Relaxed structures from a DFT study of Ti on Mg's site next to interstitial H in MgO (Fm-3m)

They can include metastable forms, forms that only their symmetry keeps from distorting, and reference structures, such as a clean host or a free molecule. Many lattices were held, and may come from another functional. Learned potentials proposed many of the starting structures, and made any amorphous part.

A supercell with the defect (1 H, 79 Mg, 80 O and 1 Ti atoms, net moment 1 μB), relaxed in HSE06:
161
Lattice="4.2038 8.4076 -8.4076 8.4076 8.4076 4.2038 8.4076 -8.4076 4.2038" pbc="T T T"
Mg 4.214 6.315 -6.304
O 6.31 6.305 -6.309
Mg 6.312 8.406 -6.311
O 8.492 10.424 -4.29
O 8.405 2.102 -4.204
Mg 10.509 2.101 -4.205
O 2.134 4.208 -4.172
Mg 4.212 4.207 -4.194
O 6.308 4.205 -4.203
Mg 8.405 4.205 -4.207
O 10.501 4.202 -4.213
O 4.213 6.309 -4.2
Mg 6.307 6.308 -4.203
O 8.407 6.303 -4.207
Mg 10.51 6.303 -4.206
O 6.309 8.41 -4.201
Mg 8.421 8.393 -4.217
O 10.527 8.389 -4.207
Mg 10.523 10.498 -4.215
O 12.612 10.512 -4.203
O 10.512 12.611 -4.199
Mg 6.308 0.005 -2.103
O 8.408 0.003 -2.103
Mg 10.523 0.008 -2.101
O 12.622 0.008 -2.103
O 2.103 2.099 -2.098
Mg 4.206 2.102 -2.1
O 6.308 2.101 -2.103
Mg 8.409 2.103 -2.104
O 10.508 2.102 -2.106
Mg 12.611 2.106 -2.104
O 14.716 2.105 -2.103
O 4.212 4.203 -2.093
Mg 6.307 4.205 -2.099
O 8.405 4.205 -2.104
Mg 10.499 4.206 -2.113
O 12.582 4.207 -2.129
Mg 14.696 4.217 -2.123
O 16.811 4.202 -2.096
O 6.306 6.304 -2.098
Mg 8.405 6.309 -2.102
O 10.5 6.308 -2.105
Mg 12.602 6.312 -2.108
O 14.707 6.327 -2.122
Mg 16.812 6.303 -2.099
O 8.401 8.413 -2.102
Mg 10.506 8.41 -2.105
O 12.606 8.414 -2.102
Mg 14.708 8.413 -2.107
O 16.811 8.406 -2.094
Mg 8.419 10.507 -2.105
O 10.508 10.515 -2.1
Mg 12.608 10.511 -2.099
O 14.705 10.511 -2.094
Mg 16.805 10.508 -2.096
Mg 10.54 12.63 -2.082
O 12.618 12.615 -2.099
Mg 14.713 12.613 -2.103
O 14.571 4.318 -0.101
Mg 6.316 -2.097 0.006
O 8.412 -2.072 0.029
Mg 10.52 -2.095 0.008
Mg 0.003 0 0
O 2.104 -0.003 -0.004
Mg 4.206 -0.008 -0.006
O 6.308 -0.006 -0.011
Mg 8.413 0.006 0.006
O 10.513 0.007 0.001
Mg 12.614 0.002 0.004
Mg 2.103 2.099 0
O 4.207 2.099 -0.003
Mg 6.312 2.101 -0.004
O 8.412 2.103 -0.006
Mg 10.509 2.101 -0.004
O 12.612 2.103 -0.002
Mg 14.726 2.082 -0.019
Mg 4.207 4.203 0.005
O 6.308 4.204 0.003
Mg 8.407 4.205 -0.001
O 10.5 4.205 -0.004
Mg 12.569 4.22 -0.029
Mg 16.83 4.201 -0.003
Mg 6.304 6.301 0.009
O 8.406 6.306 0.001
Mg 10.499 6.315 -0.003
O 12.582 6.333 -0.003
Mg 14.696 6.337 -0.029
O 16.812 6.3 0.004
Mg 18.923 6.305 0.006
Mg 8.402 8.41 0.002
O 10.5 8.416 0.001
Mg 12.6 8.415 -0.001
O 14.711 8.409 0.004
Mg 16.816 8.407 0
O 18.917 8.408 0
Mg 10.51 10.515 0.003
O 12.612 10.509 0.004
Mg 14.711 10.511 0.002
H 15.741 3.202 1.097
Ti 14.792 4.127 2.024
Mg 6.305 -4.206 2.105
O 8.406 -4.205 2.105
Mg 10.52 -4.204 2.112
Mg 4.205 -2.108 2.094
O 6.306 -2.111 2.095
Mg 8.41 -2.095 2.108
O 10.508 -2.105 2.109
Mg 12.609 -2.106 2.107
O 4.208 -0.023 2.079
Mg 6.309 -0.002 2.098
O 8.408 0.005 2.105
Mg 10.503 -0.006 2.105
O 12.587 -0.024 2.108
Mg 14.697 -0.021 2.117
Mg 4.219 2.091 2.087
O 6.325 2.1 2.081
Mg 8.409 2.102 2.099
O 10.502 2.103 2.102
Mg 12.571 2.075 2.119
Mg 6.308 4.2 2.104
O 8.409 4.205 2.102
Mg 10.502 4.204 2.099
O 12.614 4.192 2.088
O 6.305 6.299 2.11
Mg 8.406 6.306 2.103
O 10.508 6.303 2.101
Mg 12.609 6.3 2.092
O 14.726 6.271 2.097
Mg 16.853 6.338 2.119
O 18.951 6.336 2.106
O 8.407 8.407 2.104
Mg 10.509 8.407 2.102
O 12.617 8.402 2.102
O 14.576 2.001 2.216
O 16.947 4.341 2.241
O 8.407 -6.308 4.2
Mg 8.401 -4.204 4.199
O 10.509 -4.205 4.203
O 8.406 -2.103 4.2
Mg 10.507 -2.098 4.202
O 12.61 -2.107 4.21
Mg 8.407 -0.002 4.204
O 10.503 0.003 4.204
Mg 12.604 -0.006 4.211
O 14.708 -0.022 4.228
Mg 10.5 2.102 4.211
O 12.584 2.1 4.231
Mg 14.694 2.073 4.234
O 16.81 2.105 4.203
Mg 8.408 4.206 4.204
O 10.509 4.205 4.2
Mg 12.608 4.196 4.197
O 14.726 4.2 4.169
Mg 16.852 4.219 4.238
O 8.413 6.307 4.203
Mg 10.511 6.304 4.2
O 12.618 6.293 4.19
Mg 14.711 -0.01 6.313
O 14.71 2.103 6.307
Mg 16.817 2.098 6.307
O 12.615 4.203 6.298
